adsorbate-free wurtzite-type ZnO(10-10), surface Zn atom (bonded to 3 O, and to O of the adsorbate; level with the adsorbate-free surface's top heavy atom) beside the adsorbed product of the step AlMe2(OiPr) → AlMe(OiPr)* + Me*, coverage = 0.75/nm2
functional: PBEsol ΔSCF on r2SCAN+rVV10 geometries
remark: its lab check passed, but had no case like this; the product may have lower forms
Zn 2p3/2 relative binding energy (substrate line set to zero): 0.15 eV